PBE gives a (11-20) slab of In2Al5 (R-3m) (6.2 Å thick layer) a surface formation energy of 0.50 J/m2.

PET-OMat-S (machine-learned potential) predicts that a (100) slab of ZrTiGeSi3 (C2) (6.6 Å thick layer) has a surface formation energy of 1.50 J/m2.

PET-OMat-S (machine-learned potential) gives a (010) slab of SrCaSi (Pnma) (9.8 Å thick layer) a surface formation energy of 0.63 J/m2.

LDA predicts that a (100) slab of PbSnSe2 (P4/nmm) (8.7 Å thick layer) (remark: doubtful: it includes the strain energy of another functional's geometry) has a surface formation energy of 0.40 J/m2.